Calculations on PbGeS2O8 [R-3m] with r2SCAN meta-GGA yield a ΔHf of -1.4 eV per atom.
Calculations on CCr2In [R3m, rhombohedral] with rMS-RPBEl yield a ΔHf of 0.2 eV per atom.